First-principles data

MnAs₂O₄ (space group P4₂/mbc), at 600 kelvin by r2SCAN+U → single-grain lattice thermal conductivity κl (a axis, 100 nm grain) 1.4 W/mK, lattice thermal conductivity κL of an individual 100 nm crystallite along the b axis 1.4 W/mK, lattice thermal conductivity κL of an individual 100 nm crystallite along the c axis 2.6 W/mK
CuScZrS₄ (space group Imma), at 300 kelvin by r²SCAN → single-grain lattice thermal conductivity κl (a axis, 100 nm grain) 2.9 W/mK, lattice thermal conductivity κL of an individual 100 nm crystallite along the b axis 2.7 W/mK, lattice thermal conductivity κL of an individual 100 nm crystallite along the c axis 2.4 W/mK